Ti4RuAlN2 (#187) / GGA-PBEsol / resistivity ρ at 300 K: 54.8 μΩ-cm
fluorite-type nickel disilicide, (001) biaxial strain, ε = -1% / GGA-PBEsol / resistivity ρ at 300 K: 10.9 μΩ-cm [expt.: unstrained NiSi2 (Fm-3m): resistivity 50 μΩ cm (approximate value, silicide formed at 750 C)]
VTaCB (P-6m2) / GGA-PBEsol / resistivity ρ at 300 K: 16.5 μΩ-cm
CaPdGa2Ge (#107) / GGA-PBEsol / resistivity ρ at 300 K: 17.7 μΩ-cm
magnesium germanide (#129) / r²SCAN / resistivity ρ at 300 K: 41.8 μΩ-cm
Ti2WNi (#225) / GGA-PBEsol / resistivity ρ at 300 K: 12.8 μΩ-cm
NbWRuC3 (#38) / GGA-PBEsol / resistivity ρ at 300 K: 41.9 μΩ-cm
Pd2AgZn6 (#189) / GGA-PBEsol / resistivity ρ at 300 K: 9.6 μΩ-cm
AlB2-type ZrB2 (P6/mmm) / GGA-PBEsol / resistivity ρ at 300 K: 4.8 μΩ-cm [expt.: resistivity 9.2 μΩ cm (298 K)]
ZrV2Ga4 (#139) / r²SCAN / resistivity ρ at 300 K: 39.3 μΩ-cm
WPt5 (#155) / GGA-PBEsol / resistivity ρ at 300 K: 41.2 μΩ-cm
Hf2CAs (#194) / r²SCAN / resistivity ρ at 300 K: 33.8 μΩ-cm
Ag (Fm-3m), +1.6% uniaxial strain along [111], other dimensions held / GGA-PBEsol / resistivity ρ at 300 K: 1.7 μΩ-cm [expt.: unstrained Ag (Fm-3m): resistivity 1.61 μΩ cm (298 K, high purity)]
WTiRu2C4 (#25) / GGA-PBEsol / resistivity ρ at 300 K: 22.1 μΩ-cm
Nb3C (#63) / GGA-PBEsol / resistivity ρ at 300 K: 25.9 μΩ-cm
SrMgZnSi2 (#119) / r²SCAN / resistivity ρ at 300 K: 43.2 μΩ-cm
Mg3Y3RhSi2 (P-62m) / r²SCAN / resistivity ρ at 300 K: 40.5 μΩ-cm
TiNbMoGa (#99) / r²SCAN / resistivity ρ at 300 K: 33.2 μΩ-cm
ZrTiCu4In2 (P4/mmm) / GGA-PBEsol / resistivity ρ at 300 K: 19.2 μΩ-cm
LaScRhSi2 (#119) / r²SCAN / resistivity ρ at 300 K: 64.8 μΩ-cm
Hf3ZrC4 (#139) / r²SCAN / resistivity ρ at 300 K: 15.1 μΩ-cm
Ti3Mo3IrCu (#146) / r²SCAN / resistivity ρ at 300 K: 92.2 μΩ-cm
LuAg2Al (#225) / r²SCAN / resistivity ρ at 300 K: 19.8 μΩ-cm
SrZn2GaGe (#44) / r²SCAN / resistivity ρ at 300 K: 18.3 μΩ-cm
HfTa2N (#129) / GGA-PBEsol / resistivity ρ at 300 K: 29.3 μΩ-cm
Ca2PdAl3 (#166) / GGA-PBEsol / resistivity ρ at 300 K: 14.7 μΩ-cm
Pd3Te2 (#155) / GGA-PBEsol / resistivity ρ at 300 K: 15.9 μΩ-cm
MgZr2Sn (#139) / r²SCAN / resistivity ρ at 300 K: 17.8 μΩ-cm
Zn2ZrTi (#99) / GGA-PBEsol / resistivity ρ at 300 K: 41.1 μΩ-cm
Hf4Si2CN (#164) / r²SCAN / resistivity ρ at 300 K: 23.3 μΩ-cm
VMoC (#157) / r²SCAN / resistivity ρ at 300 K: 40.4 μΩ-cm
YAlGa (#187) / GGA-PBEsol (remark: doubtful: it relaxed to a cell whose proportions differ from the given one's by over 8%) / resistivity ρ at 300 K: 26.6 μΩ-cm